Simulation summary

## ilmenite-type magnesium metasilicate, (101̄1) face, terminated by O over Si
DFT (r2SCAN) results
height of occupied surface states above the valence-band maximum (VBM): 0.73 eV
depth of empty surface states below the conduction band minimum: 1.05 eV
azimuthally averaged tensile surface stress: -0.2 N/m